Q: What does DD-PBE0 give for substitutional N at the O site in a-InGaZnO with In:Ga:Zn = 4:1:1 (3-fold O site, pre-defect distances 1.85/1.87 Å to Ga and 2.13 Å to In) (remark: a learned potential made the glass; not checked against measurements, and a related check on crystals missed; a single hole may be bound too weakly; one site in one model)?
A: The (+1/0) charge transition level below the CBM is 1.40 eV, the (0/-1) charge transition level below the CBM is 0.58 eV, the (+1/0) charge transition level above the VBM is 1.46 eV and the (0/-1) charge transition level above the VBM is 2.28 eV.

Q: What does r2SCAN+rVV10 give for the etch step (*N)2(*NH)Si(SH) + H2O(g) → (*N)2(*NH)Si(OH) + H2S(g) (H2O replacing SH) on β-Si<sub>3</sub>N<sub>4</sub>(0001) with NH<sub>2</sub> and NH coverages of 6.0 and 6.0 nm⁻² (periodic slab with a lateral area of 1.50 nm²)?
A: The zero-point energy term ΔZPE in the reaction barrier from the adsorbed state is -0.03 eV, the ΔZPE (separated reactants → TS) is 0.04 eV, the ZPE correction to E<sub>ads</sub> (before reaction) is 0.07 eV and the ZPE correction to the reaction energy (separated reactants → separated products) is -0.03 eV.